Computed values

cubic niobium mononitride (NbN) (Fm-3m), (110)[1-10] shear at a constant hydrostatic pressure of 8 GPa, other stress components relaxed, stress and strain relative to the hydrostatic state by r²SCAN (remark: in r2SCAN the structure is unstable, or nearly so, even before it's strained) => distance between the Nb-N neighbours that the load stretches most (at 17.5% shear strain) 2.445 Å, distance between the Nb-N neighbours that the load stretches most (at 19.2% shear strain) 2.475 Å, distance between the Nb-N neighbours that the load stretches most (at 21% shear strain) 2.511 Å